When a Ga atom (bonded to 4 O; 3.46 Å from the defect) at an O vacancy holding one H (charge +1; as H on metal; the missing O was bonded to 2 In and 1 Zn; nearest metals In at 1.9 Å, In at 2.0 Å, In at 3.2 Å, Zn at 3.4 Å and In at 3.4 Å) in amorphous InGaZnO4 of low density (5.53 g/cm³) is calculated with r²SCAN (remark: not checked against measurements; a learned potential made the glass; includes a lasting rearrangement of the glass; without the cell's charged background, about 0.2 eV higher per unit of positive charge; with the core hole its sign may differ), the initial-state Ga 1s binding energy relative to the average for gallium in the defect-free film is 0.44 eV and the ΔEB(Ga 1s, initial state) with respect to the same site in the defect-free cell is -0.07 eV.